Calculated properties

According to HSE06, a Zr-for-Hf substitution paired with an Y-for-Hf substitution in orthorhombic HfO2 (hafnium dioxide) [Pca21, no. 29] (charge 0, spin 1/2, about C1 symmetry, nucleus: Hf with 7 O at 2.08 to 2.21 Å, 2.13 Å from the atom with the most spin) (remark: the electron may be partly the host's own; the isotropic part lacks core polarization) has an isotropic ¹⁷⁷Hf hyperfine coupling a of -16.5 MHz and an axial ¹⁷⁷Hf hyperfine coupling b (A∥ = a + 2b) of -0.55 MHz.